{"formula": "Heusler Co2MnSn", "case": "Be in an interstitial position (Be_i)", "xc": "r2SCAN", "volume occupied by a single inserted Be atom [Å³]": 15.2, "change in total magnetic moment of the cell on adding one Be atom [Bohr magnetons]": 1.07}
{"formula": "iron tungsten oxide (Fe2WO6)", "sg": "#136", "xc": "r2SCAN+U+rVV10", "maximum local magnetic moment [Bohr magnetons]": 3.98, "volume magnetization μ0M [T]": 0.00, "min(E_non-FM) − EFM [meV per magnetic atom]": -100}
{"formula": "yttrium zirconium silicide (Y2Zr3Si4)", "sg": "#14", "case": "(100) slab", "xc": "r2SCAN", "O adsorption energy (r2SCAN) [eV]": -2.283}
{"formula": "cadmium zinc sulfide (Cd4ZnS5)", "sg": "#160", "case": "Na at the Cd position (NaCd)", "xc": "the study of a defect (r2SCAN, against HSE06's band edges, with one trapped carrier's self-interaction removed)", "defect formation energy at mid-gap under the most favorable growth conditions [eV]": 0.63}